Simulation summary

According to RPBE ΔSCF on r²SCAN+rVV10 geometries, a surface Ni atom (bonded to 6 Si, and to Hf of the adsorbate; 1.4 Å below the adsorbate-free surface's top heavy atom; one of 2 alike) beside intact adsorbed HfI4 on bare, unpassivated NiSi(010) (space group No. 62, Pnma setting, b shortest) (areal coverage of 0.89 per square nanometer) (remark: its lab check passed, but had no case like this; the thin slab distorts; the surface is metastable, as it has a lower form; partly dissociated, with a bond stretched by over 18%; its calibration, in a metal, may not carry over; at best metastable, as a reacted form is lower) has a Ni 2p3/2 core-level binding energy relative to EF (calibrated against one experimental peak) of 853.28 eV.

According to PBEsol ΔSCF on r²SCAN+rVV10 geometries, a surface Ni atom (bonded to 9 Ni, and to Mo of the adsorbate; 0.2 Å below the adsorbate-free surface's top heavy atom) beside the adsorbed product of the step MoCl5 → MoCl4* + Cl* on bare Ni(111) slab (areal coverage of 1.20 per square nanometer) (remark: its lab check passed, but had no case like this; its calibration, in a metal, may not carry over; the product may have lower forms; about the mean of a spin-split line) has a Ni 2p3/2 core-level binding energy relative to EF (calibrated against one experimental peak) of 852.49 eV.

According to PBEsol ΔSCF on r²SCAN+rVV10 geometries, a Ni atom (in C10H10Ni; bonded to 8 C) of reacted NiCp2 (inserted into a surface Si-Si bond) on Si(100)-(2×1), with one OH and one H on each dimer, and every OH on the same side of the row (coverage 0.85 per nm²) (remark: its lab check passed, but had no case like this; the surface is metastable, as it has a lower form; its calibration, in a metal, may not carry over; other products may be lower; less sure for a transition metal in a compound) has a binding energy Eb of the nickel 2p3/2 level with respect to the vacuum level of the surface without adsorbates (calibrated to one measured line) of 858.05 eV.